Computed values

According to PBEsol ΔSCF on r2SCAN+rVV10 geometries, a surface O atom (bonded to Si, and to Fe of the adsorbate; accepting an H bond from O; 0.5 Å below the adsorbate-free surface's top heavy atom) beside the adsorbed product of the step O-Fe(C5H5)* + O3 → O-Fe(C5H5O3)* (earlier: FeCp2 binds at O-H and loses Cp as CpH) on α-cristobalite SiO2(101) with 4.9 single silanols per nm² (coverage 0.61 per nm²) (remark: its lab check passed, but had no case like this; the product may have lower forms; less sure, as electrons probably drifted into a level that the hole pulls down) has a core-level O 1s binding energy (from the vacuum level of the adsorbate-free surface, calibrated to one measured line) of 536.37 eV and a core-level O 1s binding-energy shift (relative to the substrate's own line) of -1.58 eV.